{"formula": "Si(100)-(2×1) with H-Si-Si-H surface dimers (one H per dimer atom)", "case": "reaction Si-H* + MoO2Cl2 → Si-MoO2Cl* + HCl (with one of its O inserted into a bond of the surface), supercell area of 1.18 nm²", "xc": "r2SCAN+rVV10", "remark": "a structure isn't fully relaxed; other bonds change too", "length of the Mo-Si bond created by the reaction, measured in the product [Å]": 2.46}